First-principles data

Crystal  Space group  Case  Theory  Remark  Ionization potential (IP) [eV]
MgZnSe2  R-3m  (10-10) surface, 5.5 Å film  revPBE+D3(BJ)  -  4.95
Cd2SeTe  R3m  (11-20) surface, 4.5 Å film  HSE06@PBE  -  6.00
ordered Hg<sub>0.5</sub>Zn<sub>0.5</sub>Se(11-20) slab  R3m  8.5 Å film  PBE+D3(BJ)  -  5.59
ordered InSe<sub>0.5</sub>S<sub>0.5</sub>  P6<sub>3</sub>mc  two-dimensional (2D) nanosheet, 3 layers  r2SCAN+D3(BJ)  doubtful  5.82
1T-PtSe2  P-3m1  sheet, 2 layers  DFT-LDA  -  5.05
InRbTe<sub>2</sub>  -  (101)-cut slab, about 8 Å thick  rVV10  -  4.68
SnGe<sub>2</sub>SeTe<sub>2</sub>(11-20) slab  P3m1  8.4 Å film  HSE06@PBE  -  5.01
B<sub>3</sub>As<sub>2</sub>Sb(11-20) slab  P3m1  3.5 Å film  DFT (PBEsol)  -  5.21
BiSbS<sub>3</sub>  Cm  two-dimensional (2D) nanosheet, 2 layers  HSE06@PBE  doubtful  6.57
GeSi<sub>5</sub>(010) slab  Imm2  5.8 Å film, hydrogen-capped  r2SCAN meta-GGA  -  4.87
HfO2  P42/nmc  (100) surface, 3.6 Å film  HSE06@PBE  -  7.38
InP  -  (110)-cut slab, about 8 Å thick, with N for the outermost P  HSE06@PBE  doubtful: the k-points may have missed a band edge, or a crossing of bands  5.43
ordered PbTe<sub>0.5</sub>S<sub>0.5</sub>(110) slab  P4/mmm  12.6 Å film  DFT (PBE)  -  4.54
β-Ga2O3  C2/m  (100) surface, 6.1 Å film  DFT (PBE)  -  7.06
ZnSe  -  (110)-cut slab, about 12 Å thick  HSE06 hybrid DFT  -  6.35
In<sub>2</sub>CdSe<sub>4</sub>(101) slab  I-42m  15.9 Å film  optB86b-vdW  -  5.88
ordered ZnS<sub>0.25</sub>Se<sub>0.5</sub>Te<sub>0.25</sub>(11-20) slab  P3m1  4.1 Å film  r2SCAN+rVV10  -  6.22
BiSbTe3  R3m  sheet, 3 layers  HSE06 hybrid DFT  doubtful  5.03
CdHgTe2  Pmc21  (110) surface, 8.0 Å film  r2SCAN meta-GGA  -  5.34
gamma-InSe  R3m  sheet, 1 layer  PBE+D3(BJ)  -  5.99
Na<sub>3</sub>SbS<sub>4</sub>(001) slab  I-43m  14.2 Å film  HSE06@PBE  -  6.93
ordered Mg<sub>0.25</sub>Zn<sub>0.75</sub>O(11-20) slab  P3m1  6.6 Å film  PBE+D3  -  6.00
WMoTe4  Cm  sheet, 1 layer  DFT-LDA  -  5.03
Sc<sub>3</sub>Lu<sub>2</sub>N<sub>5</sub>(010) slab  Immm  6.9 Å film  DFT (PBE)  -  3.38